First-principles data

- CuPSe [Pbcn, orthorhombic]: r²SCAN density 4.97 g/cm³, energy above competing phases -11 meV/atom, cohesive energy 3.48 eV/atom
- CuReO4 [Cmcm]: r²SCAN magnetic moment 0.00 μB per atom
- K3ScF6 [Ia-3]: r²SCAN density 2.48 g/cm³, energy above competing phases 41 meV/atom, cohesive energy 4.71 eV/atom
- Ga2InLi3O6 [C2/m, monoclinic], interstitial H (H_i): the study of a defect in HSE06 (with r2SCAN+rVV10's lattice and size correction) formation energy of interstitial H⁺ at the valence-band top, from H2 gas, by HSE06 -2.02 eV